| formula | symmetry | case | theory | remark | highest zone-center phonon frequency [cm-1] |
|---|---|---|---|---|---|
| Ag2Ga2SeSTe2 | C2 | -0.5% biaxial strain in the (001) plane | MACE-MPA-0 (machine-learned potential) | without LO-TO splitting | 283 |
| La-In compound La7In | Fm-3m, no. 225 | ε_[110] = +4.5%, uniaxial | PET-MAD-S 1.6 (machine-learned potential) | doubtful: this method may have relaxed the cell to another structure than the given one; without LO-TO splitting | 92 |
| stannite Cu2CdGeTe4 | - | - | DFT (PBEsol) | without LO-TO splitting | 222 |
| Ti3TaNb2W3Al3 | Imm2, no. 44 | - | PET-OMat-S+D3(BJ) (machine-learned potential) | without LO-TO splitting | 346 |
| silver titanium sulfide Ag2TiS3 | Cmc21, no. 36 | - | r2SCAN meta-GGA | without LO-TO splitting | 438 |
| YScCTe | P-3m1, no. 164 | - | DFT (PBEsol) | without LO-TO splitting | 467 |
| lithium strontium silver oxide LiSr2AgO4 | P4/mmm, no. 123 | ε = +3% along [001], all other strain components zero | AM05 | without LO-TO splitting | 569 |
| SbS2 | C2/m, no. 12 | - | rVV10 | without LO-TO splitting | 443 |
| Sr3SSe2 | P-3m1, no. 164 | ε_[1-100] = +1%, uniaxial | DFT (PBEsol) | without LO-TO splitting | 229 |
| chalcopyrite MgSnP2 | - | ε_[110] = +2.4%, uniaxial | DFT (PBEsol) | without LO-TO splitting | 352 |
| A15 V3Si | Pm-3n, no. 223 | ε_[110] = -3%, uniaxial | r2SCAN meta-GGA | without LO-TO splitting | 375 |
| indium scandium oxide InScO3 | Imma, no. 74 | - | HSE06 hybrid DFT | without LO-TO splitting | 688 |
| scandium silver oxide ScAgO2 | P63/mmc, no. 194 | - | DFT (PBEsol) | without LO-TO splitting | 672 |
| scandium cobalt iron germanide ScCoFeGe2 | I-4m2, no. 119 | -2.25% (001) biaxial strain, out-of-plane dimension fixed | DFT (PBEsol) | without LO-TO splitting | 366 |
| Cr-Pt-Ni compound CrPt2Ni2 | C2/m, no. 12 | - | r2SCAN meta-GGA | not the ground state; without LO-TO splitting | 254 |
| Mg-Ca compound Mg3Ca | Pm-3m, no. 221 | keeping the Mg3Y lattice | PET-OMat-S (machine-learned potential) | without LO-TO splitting | 243 |
| Mn-Co-Ni compound MnCo5Ni2 | I4/mmm, no. 139 | keeping the MnCo5Pt2 lattice | r2SCAN meta-GGA | without LO-TO splitting | 258 |
| cubic ReO3 | - | - | PET-OMAD-S (machine-learned potential) | without LO-TO splitting | 710 |
| Hf2Ru3Sn | P-3m1 | - | DFT (PBEsol) | without LO-TO splitting | 226 |
| In4P2NSb | P3m1 | - | DFT-LDA | without LO-TO splitting | 517 |
| gold boride AuB | I4/mmm, no. 139 | keeping the PtB lattice | SevenNet-l3i5 (machine-learned potential) | without LO-TO splitting | 943 |
| V-Al-Mo compound V4AlMo3 | Fmmm, no. 69 | - | HISS | without LO-TO splitting | 433 |
| MgAl2Si2 | P-3m1 | - | DFT (PBEsol) | without LO-TO splitting | 375 |
| N2H8AtCl | F-43m, no. 216 | at a pressure of 3 GPa | r2SCAN meta-GGA | without LO-TO splitting | 3254 |